(01-12)-oriented cadmium cyanamide surface (R-3m, no. 166); DFT (r2SCAN); ionization potential 5.01 eV
(131)-oriented Ca5P8 surface (C2/m, no. 12); DFT (r2SCAN); ionization potential 4.37 eV
(110)-oriented Na3TeF surface (Pm-3m, no. 221); DFT (r2SCAN); ionization potential 3.22 eV
(110)-oriented silicon diselenide surface (I-42d, no. 122); r2SCAN+rVV10; ionization potential 6.44 eV
(211)-oriented cubic potassium niobate surface; DFT (r2SCAN); ionization potential 6.43 eV
(011)-oriented strontium azide surface (Fddd, no. 70); DFT (r2SCAN); ionization potential 6.50 eV
(001)-oriented KLaSi(CN2)4 surface (P2_12_12, no. 18); r2SCAN+rVV10; ionization potential 6.40 eV
(011)-oriented SrGa2Te4 surface (Cccm, no. 66); r2SCAN+rVV10; ionization potential 5.68 eV
(102)-oriented NdZnAsO surface (P4/nmm, no. 129); DFT (r2SCAN) (remark: 4f levels left out); ionization potential 3.86 eV
(001)-oriented HfZr2N4 surface (Pnma, no. 62); DFT (r2SCAN); ionization potential 5.35 eV
(0001)-oriented Mn4Ta2O9 surface (P-3c1, no. 165); r2SCAN+U; ionization potential 4.37 eV
(10-14)-oriented NaAsTe2 surface (R-3m, no. 166); r2SCAN+rVV10; ionization potential 4.83 eV
(01-12)-oriented potassium metaborate surface (R-3c, no. 167); r2SCAN+rVV10; ionization potential 4.34 eV
(101)-oriented lithium cyanamide surface (I4/mmm, no. 139); DFT (r2SCAN); ionization potential 4.71 eV
(0001)-oriented cadmium indium sulfide surface (P-3m1, no. 164); r2SCAN+rVV10; ionization potential 4.88 eV
Tl2Hg3Te4 (C2/c), (001) surface; r2SCAN+rVV10; ionization potential 4.89 eV
(100)-oriented SnGeO4 surface (I-4, no. 82); DFT (r2SCAN); ionization potential 8.45 eV
(102)-oriented Zn4TeSe2S surface (I-42m, no. 121); DFT (r2SCAN); ionization potential 5.86 eV
(131)-oriented Na3Sr2TaO6 surface (C2/m, no. 12); DFT (r2SCAN); ionization potential 3.94 eV
(110)-oriented indium phosphide surface; DFT (r2SCAN); ionization potential 5.40 eV [experiment: ionisation energy 5.69 eV ((110) face, photothreshold)]
(11-24)-oriented CaAuP surface (P6_3/mmc, no. 194); DFT (r2SCAN); ionization potential 3.68 eV
Mg2Si (Fm-3m), (111) surface; DFT (r2SCAN); ionization potential 3.36 eV
(001)-oriented Y2ZrO5 surface (Pnma, no. 62); DFT (r2SCAN); ionization potential 6.60 eV
InGaTe3 (Cc), (010) surface; DFT (r2SCAN); ionization potential 5.21 eV